[r2SCAN] amorphous Al40Si30Y30 oxynitride with 12% N (remark: a learned potential made the glass): DC dielectric constant = 10.1
[r2SCAN] amorphous silicon aluminum oxynitride (Al/(Si+Al) = 0.21, N/(N+O) = 0.25) (remark: a learned potential made the glass): DC dielectric constant = 5.47
[r2SCAN] a-La0.52Si0.3Al0.11Ti0.07O1.69 (remark: a learned potential made the glass): DC dielectric constant = 15.8
[r2SCAN] a-Sn0.72Ga0.18In0.1Ox (remark: a learned potential made the glass): DC dielectric constant = 14.6
[r2SCAN] non-crystalline 65SiO2-35BaO (mol%) (remark: a learned potential made the glass): DC dielectric constant = 8.43
[r2SCAN] amorphous silicon calcium oxynitride (Ca/(Si+Ca) = 0.05, N/(N+O) = 0.66) (remark: a learned potential made the glass): DC dielectric constant = 7.96
[r2SCAN] a-Ge0.45Sb0.08Se0.28S0.19 (remark: a learned potential made the glass): DC dielectric constant = 22.1
[r2SCAN] amorphous Ga87Sn13 oxide (remark: a learned potential made the glass): DC dielectric constant = 11.4
[r2SCAN] a-Sn0.53Ge0.25Si0.13Zn0.09O1.91 (remark: a learned potential made the glass): DC dielectric constant = 11.4
[r2SCAN] amorphous silicon calcium oxynitride (Ca/(Si+Ca) = 0.48, N/(N+O) = 0.33) (remark: a learned potential made the glass): DC dielectric constant = 11.4
[r2SCAN] amorphous Hf43Zr31Al14Si12 oxide (remark: a learned potential made the glass): DC dielectric constant = 16.6
[r2SCAN] amorphous Hf60Ba40 oxynitride with 50% N (remark: a learned potential made the glass): DC dielectric constant = 18.0
[r2SCAN] a-In0.74Sn0.21Ge0.05O1.63 (remark: a learned potential made the glass): DC dielectric constant = 16.1
[r2SCAN] amorphous Zn55In45 oxide (remark: a learned potential made the glass): DC dielectric constant = 14.2
[r2SCAN] amorphous Zr50Hf25Y25 oxide (remark: a learned potential made the glass): DC dielectric constant = 22.0
[r2SCAN] a-Ga0.28Ge0.28Se0.44 (remark: a learned potential made the glass): DC dielectric constant = 15.6
[r2SCAN] amorphous silicon zirconium oxynitride (Zr/(Si+Zr) = 0.19, N/(N+O) = 0.65) (remark: a learned potential made the glass): DC dielectric constant = 9.64
[r2SCAN] a-Y0.42Sr0.38Hf0.2O1.41 (remark: a learned potential made the glass): DC dielectric constant = 17.0
[r2SCAN] amorphous Ge37As11Te27Se25 (remark: a learned potential made the glass): DC dielectric constant = 20.1
[r2SCAN] a-Si0.57B0.3Mg0.13O1.72 (remark: a learned potential made the glass): DC dielectric constant = 4.33
[r2SCAN] a-Si0.05Se0.95 (remark: a learned potential made the glass): DC dielectric constant = 7.56
[r2SCAN] a-Ti0.71Ta0.16Zr0.13O2.08 (remark: a learned potential made the glass): DC dielectric constant = 24.7
[r2SCAN] a-In0.77Sn0.18Zr0.05O1.61 (remark: a learned potential made the glass): DC dielectric constant = 16.6
[r2SCAN] amorphous Ti54Zr46 oxide (remark: a learned potential made the glass): DC dielectric constant = 26.9
[r2SCAN] a-Hf0.58W0.23Al0.19O2.13 (remark: a learned potential made the glass): DC dielectric constant = 15.0
[r2SCAN] a-Hf0.72Mg0.23Sc0.05O1.75 (remark: a learned potential made the glass): DC dielectric constant = 18.0
[r2SCAN] a-Zn0.49In0.35Ga0.16Ox (remark: a learned potential made the glass): DC dielectric constant = 14.2
[r2SCAN] amorphous Al47Y26Si14B13 oxynitride with 32% N (remark: a learned potential made the glass): DC dielectric constant = 11.4
[r2SCAN] a-Al0.5Mg0.25Zr0.16Si0.09O1.5 (remark: a learned potential made the glass): DC dielectric constant = 11.3
[r2SCAN] amorphous Al46Ti28Hf26 oxide (remark: a learned potential made the glass): DC dielectric constant = 15.3
[r2SCAN] amorphous silicon calcium oxynitride (Ca/(Si+Ca) = 0.22, N/(N+O) = 0.54) (remark: a learned potential made the glass): DC dielectric constant = 8.86
[r2SCAN] a-In0.66Ge0.19Ga0.15O1.59 (remark: a learned potential made the glass): DC dielectric constant = 14.1